We ran transition-state theory on rev-vdW-DF2//r2SCAN+rVV10 on the reaction C6H17N2Si* + H2O → SiMe2(NMe2)2 + OH* at a full inhibitor layer of bis(dimethylamino)dimethylsilane (bound by SiMe2(NMe2)2 → SiC6H17N2* + ½ H2; 2.0 per nm²) on clean molybdenum (110) surface (1.54 nm² cell, gas at 10 Pa) (remark: r2SCAN+rVV10 missed its lab check on layers' densities and losses; other bonds change too) and found that its log10 of the reverse rate constant in s⁻¹ (250 °C) is 2.5.
We ran transition-state theory on optB88-vdW//r2SCAN+rVV10 on the reaction RuO4 → RuO3* + O* at a full inhibitor layer of hexafluoroacetylacetone (enol) (bound by Hhfac → C5HO2F6* + ½ H2; 2.5 per nm²) on bare Ru(0001) (1.57 nm² cell, gas at 10 Pa) (remark: not checked against measurements; from a constrained structure, not a true saddle; its electronic state is in doubt; other bonds change too; the rate leaves out the wait in a deeper state, so may be far too fast; the top may be a constrained point on the way into the layer; with estimated vibrations) and found that its log10 of the reverse rate constant in s⁻¹ (250 °C) is -24.9.
When the reaction [CH3O]* + Hf(NMe2)4 → NMe2* + [CH3O]Hf(NMe2)3 (Hf(NMe2)4 = tetrakis(dimethylamido)hafnium) at a full inhibitor layer of trimethoxy(propyl)silane (bound by Si(nPr)(OMe)3 → SiC5H13O2* + CH3O*; 1.7 per nm²) on clean TiN(100) (1.78 nm² cell, gas at 10 Pa) is calculated with transition-state theory on rev-vdW-DF2//r2SCAN+rVV10 (remark: not checked against measurements; an unconfirmed saddle; other bonds change too; with estimated vibrations), the log10 of the reverse rate constant in s⁻¹ (250 °C) is 3.6.
We ran transition-state theory on optB88-vdW//r2SCAN+rVV10 on the reaction Hf(NMe2)4 → C8H23HfN4* + H* (by C-H scission; Hf(NMe2)4 = tetrakis(dimethylamido)hafnium) at a full inhibitor layer of acetylacetone (enol) (bound by Hacac → C5H7O2* + ½ H2; 2.7 per nm²) on bare W(110) (1.48 nm² cell, gas at 10 Pa) (remark: not checked against measurements; a product has no bond to the surface, and might desorb; an unconfirmed saddle; with estimated vibrations) and found that its log10 of the reverse rate constant in s⁻¹ (250 °C) is 3.8.
When the reaction O-H* + Hf(NMe2)4 → O-Hf(NMe2)3* + HNMe2 (Hf(NMe2)4 = tetrakis(dimethylamido)hafnium) at a full inhibitor layer of butanethiol (bound by BuSH + OH* → C4H9S* + H2O; 3.3 per nm²), less one molecule per cell, on amorphous HfO2 with 6.7 OH per nm² (1.19 nm² cell, gas at 10 Pa) is calculated with transition-state theory on HSE06-D3(BJ)//r2SCAN+rVV10 (remark: not checked against measurements; an unconfirmed saddle; one patch of a glass that a learned potential made; with estimated vibrations), the log10 of the reverse rate constant in s⁻¹ (250 °C) is 8.3 and the log10 of the reaction probability per collision (250 °C) is -0.2.
When the reaction N-H* + HfCp2Cl2 → N-Hf(C5H5)2Cl* + HCl (HfCp2Cl2 = dichlorobis(cyclopentadienyl)hafnium) on a-Si₃N₄ with an areal density of 4.3 per nm² for NH₂ and 4.3 per nm² for NH (1.16 nm² cell, gas at 10 Pa) is calculated with transition-state theory on HSE06-D3(BJ)//r2SCAN+rVV10 (remark: r2SCAN+rVV10 missed its lab check on sticking probabilities; its edge-sharing tetrahedra may be unusually reactive; one patch of a glass that a learned potential made; the adsorbed by-product has given its proton to another atom; the slab has a lower form), the log10 of the reverse rate constant in s⁻¹ (250 °C) is 5.6.
When the reaction O-H* + Mo(NtBu)2(NMe2)2 → O-Mo(NtBu)2(NMe2)* + HNMe2 (Mo(NtBu)2(NMe2)2 = bis(tert-butylimido)bis(dimethylamido)molybdenum) at a full inhibitor layer of (dimethylamino)trimethylsilane (bound by SiMe3(NMe2) + H* → SiC3H9* + C2H7N; 2.7 per nm²), less one molecule per cell, on non-crystalline Al₂O₃ with 7.2 surface OH groups per square nanometer (1.11 nm² cell, gas at 10 Pa) is calculated with transition-state theory on rev-vdW-DF2//r2SCAN+rVV10 (remark: not checked against measurements; a surface atom is drawn up, over an unknown barrier; from a constrained structure, not a true saddle; one patch of a glass that a learned potential made; the slab has a lower form; the true top may be higher; with estimated vibrations), the log10 of the reverse rate constant in s⁻¹ (250 °C) is 8.3.
We ran transition-state theory on rev-vdW-DF2//r2SCAN+rVV10 on the reaction Hf(OiPr)4 → Hf(OiPr)3* + OiPr* (Hf(OiPr)4 = tetraisopropoxohafnium) at a full inhibitor layer of acetylacetone (enol) (bound by Hacac → C5H7O2* + ½ H2; 2.7 per nm²) on bare Cu(111) (1.48 nm² cell, gas at 10 Pa) (remark: not checked against measurements; a product has no bond to the surface, and might desorb; an unconfirmed saddle; includes a rearrangement of the surface; the inhibitors move aside, over an unknown barrier; with estimated vibrations) and found that its log10 of the reverse rate constant in s⁻¹ (250 °C) is 0.5.